DFT results

Task: estimate the mBEEF result for Y3Se (C2/m).
Answer: average DOS within approximately ±0.4 eV of the Fermi level 1.162 states/eV per atom

Q: What does LDA give for Ag3Al5 (P3m1)?
A: The average DOS within approximately ±0.4 eV of the Fermi level is 0.364 states/eV per atom.

Task: estimate the GGA-PBEsol result for W on the Ti site (W_{Ti}) (8-fold site) in Ti5Sb3 (P63/mcm) (1 of 20 replaced).
Answer: average DOS within approximately ±0.4 eV of the Fermi level 1.005 states/eV per atom, near-EF spin polarization 3.88 %, total magnetization of the cell 2.902 μB and largest local magnetic moment (spin contribution) 0.212 μB

Task: estimate the r²SCAN result for Si on the Al site (Si_{Al}) in MgSc2Ru4Al (P4/mmm) (1 of 4 replaced).
Answer: average DOS within approximately ±0.4 eV of the Fermi level 0.923 states/eV per atom

Q: What does HSE give for a neutral H interstitial defect (H_{i}) in BaScP2O8 (P-3m1) (36-atom host supercell)?
A: The average DOS within approximately ±0.4 eV of the Fermi level is 0.447 states/eV per atom.

Task: estimate the r²SCAN result for Mg substituting for Ge in Hf2Ge (I4/mcm) (1 in 8).
Answer: average DOS within approximately ±0.4 eV of the Fermi level 0.495 states/eV per atom

Q: What does r2SCAN+rVV10 give for Ge substituting for Ga in CrIrGa2 (Fm-3m) (1 in 16)?
A: The average DOS within approximately ±0.4 eV of the Fermi level is 0.397 states/eV per atom, the near-EF spin polarization is 55.50 %, the total magnetization of the cell is 27.16 μB and the largest local magnetic moment (spin contribution) is 3.420 μB.

Task: estimate the HSE result for Sc3S4 (P-1).
Answer: average DOS within approximately ±0.4 eV of the Fermi level 0.242 states/eV per atom

Task: estimate the r²SCAN result for Au substituting for Cr in rock-salt CrN (Fm-3m) (1 in 16) (remark: not the ground state).
Answer: average DOS within approximately ±0.4 eV of the Fermi level 0.402 states/eV per atom, near-EF spin polarization 68.43 %, total magnetization of the cell 43.9 μB and largest local magnetic moment (spin contribution) 2.682 μB

Q: What does r2SCAN-L give for CuSbF6 (Fm-3m)?
A: The average DOS within approximately ±0.4 eV of the Fermi level is 0.334 states/eV per atom, the near-EF spin polarization is -32.24 % and the largest local magnetic moment (spin contribution) is 0.120 μB.

Q: What does HISS give for Rh3CuZn2 (Cmmm)?
A: The average DOS within approximately ±0.4 eV of the Fermi level is 0.495 states/eV per atom.

Task: estimate the HSE03 result for a neutral Mo-site vacancy (V_{Mo}) in Mo4Cr (I4/m) (25-atom host supercell).
Answer: average DOS within approximately ±0.4 eV of the Fermi level 0.547 states/eV per atom

Task: estimate the optB88-vdW result for LaMo11Ir4 (Immm) (pair in the close arrangement) (remark: doubtful: the cell's symmetry or starting geometry may have kept it from a lower structure).
Answer: average DOS within approximately ±0.4 eV of the Fermi level 1.159 states/eV per atom

Q: What does r²SCAN give for Sn on the Si site (Sn_{Si}) (site 1 of 3) in PtNi2Si3 (R3m) (1 of 12 replaced)?
A: The average DOS within approximately ±0.4 eV of the Fermi level is 0.384 states/eV per atom.

Q: What does GGA-PBEsol give for a neutral He interstitial defect (He_{i}) in Ca2CoNiN2 (Pmmm) (24-atom host supercell) (remark: doubtful: the cells may be in different spin or electronic states, so their differences needn't come from the stated change)?
A: The average DOS within approximately ±0.4 eV of the Fermi level is 0.502 states/eV per atom.

Task: estimate the GGA-PBEsol result for neutral antisite Sr on the Ba sublattice (Sr_{Ba}) (next to 4 Ba and 4 Sr) in Ba5Sr4 (I4/mmm) (27-atom host supercell).
Answer: average DOS within approximately ±0.4 eV of the Fermi level 1.369 states/eV per atom

Task: estimate the GGA-PBEsol result for neutral antisite Co on the Pd sublattice (Co_{Pd}) in Sc3Co2Pd (P4/mmm) (24-atom host supercell).
Answer: average DOS within approximately ±0.4 eV of the Fermi level 0.550 states/eV per atom, near-EF spin polarization 12.90 %, total magnetization of the cell 3.088 μB and largest local magnetic moment (spin contribution) 0.613 μB

Task: estimate the r²SCAN result for neutral antisite Ir on the Ga sublattice (Ir_{Ga}) (10-fold site) in ScIr2Ga4 (R-3m) (49-atom host supercell).
Answer: average DOS within approximately ±0.4 eV of the Fermi level 0.396 states/eV per atom

Q: What does LDA give for Ba on the Sr site (Ba_{Sr}) in SrLa2Ag (P4mm) (1 of 8 replaced)?
A: The average DOS within approximately ±0.4 eV of the Fermi level is 1.250 states/eV per atom.

Q: What does N12 give for Zn on the In site (Zn_{In}) (11-fold site) in Cu2In3 (P-3m1) (1 of 18 replaced)?
A: The average DOS within approximately ±0.4 eV of the Fermi level is 0.338 states/eV per atom.

Q: What does r²SCAN give for Zr4C2SbS (P-6m2)?
A: The average DOS within approximately ±0.4 eV of the Fermi level is 0.367 states/eV per atom.

Q: What does mBEEF give for In on the Ge site (In_{Ge}) (site 1 of 3) in Pt2Ni12Ge7 (P-6) (1 of 14 replaced)?
A: The average DOS within approximately ±0.4 eV of the Fermi level is 0.489 states/eV per atom.

Task: estimate the GGA-PBEsol result for a neutral Ni-site vacancy (V_{Ni}) (next to 8 Al) in IrNi3CuAl5 (P4mm) (40-atom host supercell).
Answer: average DOS within approximately ±0.4 eV of the Fermi level 0.321 states/eV per atom

Task: estimate the HSE06+D3(BJ) result for As on the S site (As_{S}) in Zr3SSe4Te (P3m1) (1 of 4 replaced) (remark: doubtful: the average over energy may be far from the value at the Fermi level itself, and can even change the other way).
Answer: average DOS within approximately ±0.4 eV of the Fermi level 0.092 states/eV per atom